{"compound": "monoclinic C2H6Cl4STe", "space_group": "P21/c, No. 14", "method": "r2SCAN+rVV10 shifted to the HSE06 gap", "direct absorption onset at α = 1 μm⁻¹ [eV]": 3.34, "calculated E_onset − Eg [eV]": 0.11, "direct absorption onset at α = 10 μm⁻¹ [eV]": 3.55, "direct optical absorption coefficient α at λ = 589 nm [per μm]": 0.00, "photovoltaic efficiency limit of a 0.5 μm film from direct optical transitions [%]": 2.0}
{"compound": "orthorhombic Ba3AlAs3", "space_group": "Pnma, No. 62", "method": "r2SCAN + SOC", "valence-band spin splitting Δv [meV]": 0.00, "k-linear spin-splitting coefficient of the valence band [eV Å]": 0.00, "SOC-induced conduction-band spin splitting [meV]": 0.00, "CB spin-splitting coefficient α [eV Å]": 0.00}
{"compound": "orthorhombic Sr2PdZn2", "space_group": "Amm2, No. 38", "method": "r2SCAN meta-GGA", "absorptive part of the interband relative permittivity at 3 eV": 6.7, "absorptive part of the interband relative permittivity at 5 eV": 3.5}
{"compound": "Sc5IrBi2", "space_group": "Pnma", "method": "r2SCAN meta-GGA", "n(Bi 6p) per atom summed over filled states": 4.0, "occupied Bi 6p band centre relative to EF [eV]": -3.14}